Simulation summary

When interstitial Pd (Pd$_\text{i}$) diffusion in diamond-cubic germanium (Fd$\bar{3}$m, no. 227) (path: the lowest for long-range travel, charge 0) is calculated with PBEsol (remark: the same calculation in r2SCAN missed its lab check), the volume of migration, defined as +∂E$_m$/∂p is -2.2 Å^3, the dE_m/dε for in-plane biaxial strain, (001) plane (ε > 0 in tension, min. over orientations) is 10 meV/%, the strain derivative of the migration barrier for biaxial strain in the (001) plane (tensile positive), maximum over orientations is 13 meV/%, the minimum strain derivative of the migration barrier over orientations, uniaxial stress along [110] (tensile strain positive) is -3 meV/% and the highest change in migration barrier per unit tensile strain over all orientations, uniaxial stress along [110] is 15 meV/%.
We ran r²SCAN on interstitial W (W$_\text{i}$) diffusion in 4H-carborundum (path: the lowest for long-range travel within one plane, charge 0) (remark: a rival form or path lies close; not checked against measurements) and found that its volume of migration, defined as +∂E$_m$/∂p is 6.2 Å^3, its dE_m/dε for in-plane biaxial strain, (001) plane (ε > 0 in tension) is 56 meV/%, its minimum strain derivative of the migration barrier over orientations, uniaxial stress along [100] (tensile strain positive) is -53 meV/% and its highest change in migration barrier per unit tensile strain over all orientations, uniaxial stress along [100] is 103 meV/%.
When interstitial Li (Li$_\text{i}$) diffusion in diamond cubic elemental silicon (Fd$\bar{3}$m, no. 227) (path: the lowest for long-range travel, charge +1) is calculated with HSE06 (remark: the same calculation in r2SCAN missed its lab check), the volume of migration, defined as +∂E$_m$/∂p is 2.7 Å^3, the dE_m/dε for in-plane biaxial strain, (001) plane (ε > 0 in tension) is -21 meV/%, the minimum strain derivative of the migration barrier over orientations, uniaxial stress along [110] (tensile strain positive) is -22 meV/% and the highest change in migration barrier per unit tensile strain over all orientations, uniaxial stress along [110] is 3 meV/%.
When interstitial H (H$_\text{i}$) diffusion in bcc molybdenum (path: the lowest for long-range travel) is calculated with r²SCAN (remark: the same calculation in PBEsol missed its lab check), the volume of migration, defined as +∂E$_m$/∂p is 0.1 Å^3, the dE_m/dε for in-plane biaxial strain, (110) plane (ε > 0 in tension, min. over orientations) is -50 meV/%, the strain derivative of the migration barrier for biaxial strain in the (110) plane (tensile positive), maximum over orientations is 11 meV/%, the minimum strain derivative of the migration barrier over orientations, uniaxial stress along [100] (tensile strain positive) is -34 meV/% and the highest change in migration barrier per unit tensile strain over all orientations, uniaxial stress along [100] is 16 meV/%.
We ran RPBE on migration of the Zr$_\text{Rh}$–Va$_\text{Rh}$ pair in face-centered cubic elemental rhodium (path: the lowest for long-range travel) (remark: the same calculation in PBEsol missed its lab check) and found that its volume of migration, defined as +∂E$_m$/∂p is 3.2 Å^3, its dE_m/dε for in-plane biaxial strain, (111) plane (ε > 0 in tension, min. over orientations) is -97 meV/%, its strain derivative of the migration barrier for biaxial strain in the (111) plane (tensile positive), maximum over orientations is -47 meV/%, its minimum strain derivative of the migration barrier over orientations, uniaxial stress along [100] (tensile strain positive) is -130 meV/% and its highest change in migration barrier per unit tensile strain over all orientations, uniaxial stress along [100] is 59 meV/%.
We ran RPBE on migration of the As$_\text{N}$–Va$_\text{N}$ pair in cubic zirconium(III) nitride (path: the lowest for long-range travel) (remark: a rival form or path lies close; not checked against measurements) and found that its volume of migration, defined as +∂E$_m$/∂p is 4.3 Å^3, its dE_m/dε for in-plane biaxial strain, (001) plane (ε > 0 in tension, min. over orientations) is -369 meV/%, its strain derivative of the migration barrier for biaxial strain in the (001) plane (tensile positive), maximum over orientations is 34 meV/%, its minimum strain derivative of the migration barrier over orientations, uniaxial stress along [100] (tensile strain positive) is -152 meV/% and its highest change in migration barrier per unit tensile strain over all orientations, uniaxial stress along [100] is 179 meV/%.
We ran PBEsol on migration of the N$_\text{O}$–Va$_\text{O}$ pair in alpha-aluminum(III) oxide (path: the lowest for long-range travel, charge +1) (remark: a rival form or path lies close; not checked against measurements) and found that its volume of migration, defined as +∂E$_m$/∂p is 6.0 Å^3, its dE_m/dε for in-plane biaxial strain, (001) plane (ε > 0 in tension) is -249 meV/%, its minimum strain derivative of the migration barrier over orientations, uniaxial stress along [100] (tensile strain positive) is -114 meV/% and its highest change in migration barrier per unit tensile strain over all orientations, uniaxial stress along [100] is -40 meV/%.
When interstitial Si (Si$_\text{i}$) diffusion in ordered Hf$_{0.5}$Zr$_{0.5}$O$_2$ (Pc, no. 7) (an ordered alloy, path: the lowest for long-range travel along one line, charge +4) is calculated with HSE06 (remark: a rival form or path lies close; not checked against measurements), the volume of migration, defined as +∂E$_m$/∂p is -2.7 Å^3, the dE_m/dε for in-plane biaxial strain, (001) plane (ε > 0 in tension) is 140 meV/% and the change in migration barrier per unit tensile strain, uniaxial stress along [100] is 82 meV/%.